Computed values

## Th2Mn2Co15 in R-3m
r2SCAN results
average volume per atom: 13 Å³ per atom

## CsLiSi2 in I-42d
r2SCAN results
net magnetic moment μ: 0.0 μB per atom